Computed values

With r²SCAN+rVV10, we obtain for an N atom (in NH2; bonded to 2 H, and to 2 Cu of the surface) of the adsorbed product of the step NH3 → NH2* + H* (NH3 dissociates at a bond to H) on uncovered (110) face of copper (adsorbed at a surface density of 0.93 × 10¹⁴ per cm²) (remark: the product may have lower forms) a bond length d(N-H) of 1.01 Å, an interatomic distance of the N-Cu bond (adsorbate to substrate) of 1.93 Å and a z − z(top heavy atom of the adsorbate-free surface) of 1.6 Å. With HSE06 at r²SCAN's lattice, we obtain for N on P's site next to interstitial H in zinc-blende GaP (F-43m) (charge 0, C3v symmetry) a bond length r(N–H) at the defect centre (64-site cell, one-point Brillouin-zone sampling) of 1.040 Å.